DFT results

crystal & case & method & remark & result \\
\hline
reaction SiN(CH3)2* → N(CH3)2* + Si* on Si-terminated C54-TiSi2(111) & - & r2SCAN+rVV10//rev-vdW-DF2 & the same calculation in rev-vdW-DF2 missed its lab check; the surface itself rearranges & energy barrier for the surface reaction from the adsorbed initial state 0.45 eV \\
surface reaction CH₃CH(CH₃)CH(CH₃)CH₃_ads → CH₃CH(CH₃)C(CH₃)CH₃_ads + H_ads on single-crystal Ru(101̄5) & - & optB88-vdW//rev-vdW-DF2 & the same calculation in rev-vdW-DF2 missed its lab check & energy barrier for the surface reaction from the adsorbed initial state 0.57 eV; Ea,app (from the gas-phase reactant) -0.39 eV \\
breakdown of CHCHC already adsorbed on molybdenum (321) into CHC* and CH* & - & RPBE//rev-vdW-DF2 & - & energy barrier for the surface reaction from the adsorbed initial state 1.14 eV \\
reaction cyclo[CCHCHCHCH]* → cyclo[CCCHCHCH]* + H* on Ni/Si-terminated NiSi(111) precovered with 13.0 Si per nm² & in-plane cell area 1.16 nm² & optB88-vdW//rev-vdW-DF2 & the same calculation in rev-vdW-DF2 missed its lab check on clean surfaces' barriers & energy barrier for the surface reaction from the adsorbed initial state 1.18 eV; reverse Ea relative to isolated adsorbed products 1.70 eV; ΔETS relative to the clean surface (gas-phase reference for both) 0.44 eV \\
bond-breaking step SiH₄* → SiH₃* + H* on silicon-precovered iridium (111), 7.8 Si nm⁻² & in-plane cell area 1.03 nm² & RPBE//rev-vdW-DF2 & the reactant is unbound in this method, so this means little & energy barrier for the surface reaction from the adsorbed initial state 0.39 eV \\
dissociation of SiCl₃I* into SiCl₃* and I* on Si-terminated hexagonal MoSi₂(101̄1) & - & rev-vdW-DF2 & this method missed its lab check & energy barrier for the surface reaction from the adsorbed initial state 0.32 eV; Ea,app (from the gas-phase reactant) -0.22 eV \\
surface reaction CHOH_ads → HCO_ads + H_ads on single-crystal Rh(111) & - & r2SCAN+rVV10//rev-vdW-DF2 & the same calculation in rev-vdW-DF2 missed its lab check; the slab's lower magnetic state isn't used & energy barrier for the surface reaction from the adsorbed initial state 0.60 eV \\